Simulation summary

Task: estimate the DFT-PBEsol result for NbAs2 (P6422).
Answer: heat of formation -0.34 eV per atom

Q: What does MACE-MPA-0 (machine-learned potential) give for BaHfS3 (R-3c)?
A: The frequency of the lowest Γ-point optical mode (negative values denote imaginary frequencies) is 18.38 cm⁻¹.